Simulation summary

## Tl2Ba3O6 in I4/mmm
DFT-r2SCAN results
shear modulus: 28 GPa
tensile modulus: 76 GPa

## Au3 Pr2 Sb1 in Pmm2
DFT-r2SCAN results
enthalpy of formation: -0.90 eV per atom

## olivine Cd2GeO4
DFT-r2SCAN results
high-frequency dielectric constant: 3.84
frequency of the lowest Γ-point optical mode: 35 1/cm
frequency of the highest optical mode at the Γ point (LO–TO splitting included): 800 1/cm
average frequency ω_avg of the polar lattice vibrations: 212 1/cm

## O4 Ti2 V1 in Fdd2
DFT-HSE06 results
phonon MFP at 50% of cumulative κL at 300 K from the HSE06 Boltzmann transport equation: 37.7 nm
four-phonon scattering fraction for heat-carrying phonons at 300 K (BTE, HSE06): 3.1 %

## Co2 Ge2 Ni1 in Pmma
DFT-r2SCAN results
enthalpy of formation: -0.12 eV per atom

## β-La2WO6
DFT-r2SCAN results
highest piezoelectric coupling k² for thickness-longitudinal vibration: 0.1 %
maximum longitudinal piezoelectric coefficient d33: 2.2 pC/N
maximum longitudinal piezoelectric constant e33: 0.21 C m⁻²
maximum effective transverse piezoelectric coefficient e31,f: 0.60 C m⁻²
maximum longitudinal piezoelectric voltage coefficient: 7.0 mV m/N
maximum energy harvesting figure of merit e31,f²/ε: 1.1 GPa

## Ag2 Mg1 Zn1 in Fm-3m
DFT-r2SCAN results
electrical resistivity due to phonon scattering at 300 K in the direction of highest conductivity, calculated with r²SCAN: 4.78 μΩ-cm
maximum-to-minimum directional resistivity ratio from the r²SCAN functional: 1.00
Ziman resistivity ρe-ph at T = 77 K (r²SCAN): 0.97 μΩ-cm
phonon-limited (1/ρ)(dρ/dT) at T = 300 K from r2SCAN: 0.348 % per K
Drude momentum relaxation time at T = 300 K calculated with r²SCAN: 12.8 fs
Drude plasma frequency calculated with r2SCAN: 8.94 eV

## Ga1 Mg1 O12 P3 Ti1 in R3c
r2SCAN+U results
BTE-calculated LTC along the a axis at 300 K using r2SCAN+U: 3.42 W m⁻¹ K⁻¹
r2SCAN+U phonon thermal conductivity in the b direction at 300 K from the Boltzmann transport equation: 3.42 W m⁻¹ K⁻¹
phonon thermal conductivity in the c direction at 300 K from the BTE with r2SCAN+U force constants: 3.23 W m⁻¹ K⁻¹
r2SCAN+U Boltzmann-transport lattice thermal conductivity κl along the highest-κ direction at 300 K: 3.42 W m⁻¹ K⁻¹
thermal-conductivity-weighted median phonon mean free path Λ50 at 300 K (Boltzmann transport, r2SCAN with Hubbard U): 27.9 nm
directionally averaged isotopically pure lattice thermal conductivity κ_lat at 300 K from the Boltzmann transport equation with r²SCAN+U: 3.36 W m⁻¹ K⁻¹

## Al1 In1 Li2 Te4 in I-4
DFT-r2SCAN results
bulk elastic modulus: 28 GPa

## Ag5 B3(103) surface in I4/mcm
DFT-r2SCAN results
E_surf: 0.40 J m-2

## Al3 Mg2 Zn1 in R-3m
DFT-r2SCAN results
ρph(300 K) along the best-conducting direction (r2SCAN, SOC-corrected where applicable): 7.86 μΩ-cm

## CdSnP2 chalcopyrite, temperature: 900, bands: hse06, doping: 19
Boltzmann transport at a constant relaxation time (r2SCAN's bands fitted to HSE06's, with spin-orbit coupling) results
Seebeck coefficient at 900 K and a hole concentration of 10¹⁹ cm⁻³ in the constant relaxation time approximation: 472 μV K⁻¹
hole conductivity effective mass at 900 K and a carrier concentration of 10¹⁹ cm⁻³: 0.55 m₀
Nv*K* (p-type, 10¹⁹ cm⁻³, 900 K): 3.7
maximum p-type power factor at 900 K (τ = 10 fs): 67.4 μW/(cm K²)
best-axis power factor S²σ at optimal hole doping at 900 K for a relaxation time of 10 fs: 67.7 μW/(cm K²)
p-type power factor anisotropy at 900 K (best-axis peak over worst-axis value at the same doping): 1.0

## Ti2WCo9 in R3m
revTPSS results
ρ_calc: 10.17 g/cm^3
density of states at the Fermi energy: 0.84 per eV per atom

## Ga1 Na1 Te2 in I4/mcm
r2SCAN+rVV10, quasi-harmonic to first order results
r2SCAN thermal pressure coefficient at 300 K: 2.22 MPa/K
r2SCAN-calculated mean Grüneisen constant at 300 K: 1.57
direction-averaged linear expansion coefficient αL(300 K) computed with the r2SCAN functional: 28.8 ×10⁻⁶ K⁻¹

## La3 O6 Y1 in Ia-3, temperature: 300
DFT-HSE06 results
phonon thermal conductivity along c at 300 K from Boltzmann transport calculations with the HSE06 hybrid functional: 6.23 W m⁻¹ K⁻¹

## Nb1 O8 Rb3 in I-42m, gap: HSE06, wavelength: 589, thickness: 500
DFT-r2SCAN results
calculated EP at the smallest direct gap: 0.07 eV

## Ag4 Ba1 Te3 in Cmcm, wavelength: 850, thickness: 1500, diameter: 30, bias: 3, gap: HSE06, bands: hse06, electron mobility: 250, hole mobility: 35
HSE06, with r2SCAN's spin-orbit correction results
remark: with an input set by hand
calculated bandgap of the photodiode absorber: 0.71 eV

## Co2 Hf3 In3 in P-62m
r2SCAN, with independent particles results
film extinction coefficient at 365 nm: 2.80
optical constant n of the film at a wavelength of 365 nm: 2.72

## Br2 Ho2 S1 in R-3m
rev-vdW-DF2 results
enthalpy of formation: -1.92 eV per atom

## Nb3Rh7 in C2/m
DFT-r2SCAN results
bulk elastic modulus: 261 GPa

## Ca2 O8 Ti3 in C2/m
DFT-r2SCAN results
κL along the highest-κ direction at 300 K (r2SCAN, BTE): 3.14 W m⁻¹ K⁻¹

## AgZnGaTe3 in C2221, temperature: 300
Boltzmann equation in r2SCAN+rVV10 results
κl,avg (300 K, phonon BTE, r2SCAN): 2.65 W m⁻¹ K⁻¹
smallest eigenvalue of the κL tensor at 300 K (r2SCAN-BTE): 2.11 W m⁻¹ K⁻¹
ratio of κL in the most conductive direction to that in the least conductive at 300 K (Boltzmann transport, r²SCAN): 1.40
mean ratio of phonon line width to phonon frequency at 300 K (DFT-BTE, r2SCAN): 2.19 %
Wigner coherence term as a fraction of the total lattice thermal conductivity at 300 K (r2SCAN, Boltzmann transport): 4.36 %

## Li3BiO4 in P2/c
DFT-r2SCAN results
bulk elastic modulus: 85 GPa

## Ba1 Hf1 N2 in P4/nmm
derived from AMSET without the carriers' screening of phonons (r2SCAN's bands fitted to HSE06's, with spin-orbit coupling), and from the phonons' Boltzmann equation (r2SCAN) results
peak n-type ZT at 600 K with the lattice thermal conductivity scaled from 300 K: 0.098

## Ag4 Pd3 in R-3m
DFT-r2SCAN results
net magnetic moment μ: 0.00 μ_B/atom

## Mn3 S4 Se2 in P3m1
DFT-r2SCAN results
enthalpy of formation: -0.74 eV per atom

## Ga1 Pd2(101) surface in Pnma
DFT-r2SCAN results
workfunction: 4.61 eV

## Al2 Ge1 N4 Zn1 in I-42m
DFT-r2SCAN results
bulk elastic modulus: 200 GPa

## Al2 Li1 Pt1 in Fm-3m
time-dependent r2SCAN results
main EELS peak energy (TDDFT): 18.6 eV

## H6 Mn1 O6 Sr2 in P2_1/c
r2SCAN+U results
frequency of the lowest Γ-point optical mode: 83 1/cm

## C2 In1 V5 in Immm
DFT-r2SCAN results
ρ_calc: 6.80 g/cm^3
signed distance to the hull of all other phases (positive above): 113 meV/atom
crystal binding energy relative to isolated atoms: 5.46 eV per atom
density of states at the Fermi energy: 0.51 per eV per atom

## C1 Ge1 Zr3 in Cmcm
phonons alone in r2SCAN, at 300 K results
electron mean free path λ (300 K): 5.13 nm
phonon-limited electrical resistivity at 300 K (r2SCAN, including any spin-orbit correction): 31.07 μΩ-cm